KCd2GaSe4 in I-4 / DFT-PBEsol / electron effective mass m* 0.12 m₀
Sb2OSeS in No. 1 / DFT-PBEsol / electron effective mass m* 0.14 m₀
Cu3TaSeS2Te in No. 8 / r²SCAN+D3(BJ) (remark: doubtful) / electron effective mass m* 1.06 m₀
cesium rubidium magnesium chloride CsRb2MgCl5 in No. 71 / DFT-PBEsol / electron effective mass m* 0.41 m₀
Sr2ZnPBi in No. 11 / DFT-r2SCAN / electron effective mass m* 0.53 m₀
Pb5ZnSe2Te4 in P3m1 / vdW-DF-C09 / electron effective mass m* 0.41 m₀
NaK2OCl in No. 127 / v2-sregTM / electron effective mass m* 0.40 m₀
Si3GeS8 in No. 121 / HSE06+D3(BJ) / electron effective mass m* 0.41 m₀
strontium hexafluorogermanate in No. 225 / WC / electron effective mass m* 0.66 m₀
magnesium gallium selenide in No. 111 / DFT-PBEsol / electron effective mass m* 0.15 m₀
rubidium lithium cadmium oxide RbLiCd3O4 in No. 8 / DFT-r2SCAN / electron effective mass m* 0.26 m₀
MgAsSe3 in No. 148 / mBEEF / electron effective mass m* 0.64 m₀
CdZn5S4Se2 in P3m1 / DFT-HSE06 / electron effective mass m* 0.18 m₀
Pb2ZnSeS2 in C2/c / DFT-r2SCAN (remark: doubtful) / electron effective mass m* 0.31 m₀
barium palladium oxide BaPdO3 in No. 182 / r²SCAN+D3(BJ) (remark: doubtful) / electron effective mass m* 1.99 m₀
Mg2CdZnS4 in Amm2 / HLE16 / electron effective mass m* 0.33 m₀